PBEsol on HSE06 geometries gives a Si dangling bond (backed by three O) (charge +1; 5.7 Å into the amorphous SiO2 from the interface; nearest its centre are Si at 0.0 Å, O at 1.5 Å and O at 1.5 Å) in a stack of nitrided SiO2 layer on (110)-oriented Si (remark: atoms' shifts narrowly missed their lab check; one small model of the interface) an initial-state Si 2p BE with the defect minus that without it, for one atom 3.2 Å from the defect center of 1.07 eV, an initial-state O 1s BE with the defect minus that without it, for one atom 3.2 Å from the defect center of 0.79 eV, an initial-state O 1s BE with the defect minus that without it, for one atom 3.4 Å from the defect center of 0.69 eV, an initial-state O 1s BE with the defect minus that without it, for one atom 3.5 Å from the defect center of 0.88 eV, an initial-state O 1s core-level shift (CLS) in binding energy due to the defect for a single atom at 3.6 Å from its centre (lower in value of 2 inequivalent sites there) of 0.67 eV and a defect-induced ΔE_B(O 1s) (initial state, one atom 3.6 Å from the defect center, higher of 2 distinct values there) of 0.84 eV.